| Formula | Space group | Functional | Result |
|---|---|---|---|
| LaTeF | P4/nmm | r2SCAN | mh* (harmonic average over directions) 0.422 mₑ; isotropic shear modulus μ (Hill approximation) 35.30 GPa; E_VRH 90.92 GPa; c11 114.8 GPa; c12 55.88 GPa |
| Al3Ga3InN7 | R3m | LDA | mh* (harmonic average over directions) 0.626 mₑ |
| SnGeSi4 | P3m1 | r2SCAN | mh* (harmonic average over directions) 0.172 mₑ |
| GaAlB2N4 | R3m | r²SCAN+rVV10 | mh* (harmonic average over directions) 0.631 mₑ |
| TiZr2S3H3Br3 | Cm | rSCAN | mh* (harmonic average over directions) 0.982 mₑ |
| AlCa2NaS4 | I-42m | vdW-DF3-opt2 | mh* (harmonic average over directions) 1.690 mₑ |
| Na3Ag3SbAs | R3m | r2SCAN | mh* (harmonic average over directions) 0.298 mₑ; highest Γ-point phonon frequency of the simulation cell 240.3 cm⁻¹; E_mix (ref. Na3Ag3Sb2 and Na3Ag3As2, both R-3m) 3.212 meV atom⁻¹ |
| Zr3GeO8 | Pmmm | r2SCAN | mh* (harmonic average over directions) 2.141 mₑ |